{"compound": "Pmc2₁ MgZnO₂ with an Mo-for-Mg substitution level of 3.12% (6.6×10²⁰ cm⁻³)", "system": "ordered alloy, periodic array of neutral dopants, at the undoped r2SCAN lattice, site symmetry 1, no spin-orbit coupling", "method": "LAK on r2SCAN geometries", "remark": "not checked against measurements; another form is close in energy, and other methods may prefer it", "mean energy of the second-lowest majority-spin Mo d level in the conduction band relative to the VBM [eV]": 4.71, "bottom of the second-lowest majority-spin Mo d level in the conduction band above the valence band edge [eV]": 4.55, "upper band edge of the 2nd-lowest Mo d level (majority spin) in the CB above the VB edge [eV]": 5.00, "filling of the second-lowest majority-spin Mo d level in the conduction band [%]": 0.0, "second-lowest majority-spin Mo d conduction-band level weight on Mo [%]": 49}